DFT results

Within PBEsol at r2SCAN's lattice, Si on In's site next to interstitial O in bixbyite In2O3 (Ia-3) (charge +2, C1 symmetry, local vibrational mode: the 3rd highest of 5) (remark: its lab check passed, but had no case like this) is found to have a wave number within the harmonic approximation of 666 cm⁻¹.

Within r2SCAN, Li replacing vanadium (Li<sub>V</sub>) in V<sub>2</sub>N (P-31m) (remark: not checked against measurements) is found to have a heat of solution of lithium (references: bulk Li and bulk V) of 1.23 eV.

Within r2SCAN, Ta substituting for Ru at the coincidence interface of RuAl(110) with O-terminated α-quartz SiO2(0001) (one solute atom per 1.26 nm², matched at 10:6 surface cells, rotated by 0°, SiO2 strained by 1.1% and -1%) (remark: not checked against measurements; an idealized interface, with no sites tried inside the SiO2; the partner has distorted; may not be fully relaxed; the host has moments that may be an artifact; the interface was relaxed in a higher electronic state) is found to have a ΔE<sub>seg</sub> for the lowest-energy segregation site, bulk RuAl substitutional reference (negative = attractive) of -2.50 eV.

Within rev-vdW-DF2, the reaction SiHCl3* → SiHCl2* + Cl* on Si-terminated PtSi(011) (axes b < a < c) precovered with 6.3 Cl per nm² (surface cell area 1.58 nm²) (remark: the barrier may be too high, as the path starts above the reactants' lowest state; the surface itself rearranges) is found to have a transition-state Si–Cl bond length for the bond being broken of 2.31 Å, an imaginary frequency of the transition state (magnitude, rigid slab) of 78 cm⁻¹, a Bader charge on the adsorbate in the transition state (net) of -0.14 e and a ZPE(TS) − ZPE(reactant state) of -0.03 eV.

Within r2SCAN+rVV10, the etch step (*N)2Si(OH)2 + H2O(g) + H2O(g) → (*N)Si(OH)3 + *NH + H2O(g) (H2O breaking the Si-N back bond, with a second H2O as the proton's relay; once the site has reacted with 1 H2O) on amorphous Si<sub>3</sub>N<sub>4</sub> slab bearing 4.3 NH<sub>2</sub> and 4.3 NH per square nanometer of surface (reacting Si: initial d(Si-O) = 1.65, 1.66 Å, d(Si-N) = 1.74, 1.74 Å, 1.74 Å bond broken, 1.16 nm² supercell) (remark: one patch of a glass that a learned potential made; one site of one small amorphous model; the surface is metastable, as it has a lower form) is found to have a vibrational zero-point correction to ΔE‡ with respect to the pre-reaction adsorption complex of 0.00 eV, a zero-point vibrational energy (ZPVE) contribution to the transition state energy relative to isolated reactants of 0.20 eV and an E<sub>coads</sub>(with ZPE) − E<sub>coads</sub>(without ZPE) for both molecules before reaction of 0.21 eV.

A Ga atom (bonded to 6 O at 1.93 to 2.16 Å) in amorphous InGaO_x (In/Ga = 1/1) (quenched structure 5, no defects) was studied in r2SCAN (remark: such values missed their lab check; a learned potential made the glass), where its NQCC C_Q for Ga-71 equals 13.1 MHz and its electric field gradient asymmetry parameter equals 0.53.

The recoil ejection of O from the surface of bare bixbyite Y2O3(111) (individual trajectory of oxygen recoiling perpendicularly outward from the very top of the slab, initial kinetic energy 10.19 eV, 3 O–Y bonds to the surface, 0 K, 1.94 nm² cell) was studied in r2SCAN molecular dynamics, where its restoring force F acting on the recoiling O atom at 4.94 fs equals 3.76 eV/Å, its restoring force F acting on the recoiling O atom at 10.41 fs equals 4.95 eV/Å, its restoring force F acting on the recoiling O atom at 15.8 fs equals 4.51 eV/Å, its restoring force F acting on the recoiling O atom at 23.86 fs equals 2.34 eV/Å, its restoring force F acting on the recoiling O atom at 33.86 fs equals 0.93 eV/Å and its restoring force F acting on the recoiling O atom at 43.33 fs equals 0.65 eV/Å.

the stepwise complex formation reaction [GaI(H<sub>2</sub>O)<sub>5</sub>]²⁺ + I⁻ ⇌ [GaI<sub>2</sub>(H<sub>2</sub>O)<sub>4</sub>]⁺ + H<sub>2</sub>O in aqueous medium was studied in LC-ωPBE-D3(BJ)/SMD//B3LYP-D4 with no outer waters (remark: the same calculation in ωB97M-V/SMD missed its lab check; the method's mean absolute error on like measurements is 10.4 log units), where its log K for binding at 25 °C equals 2.4.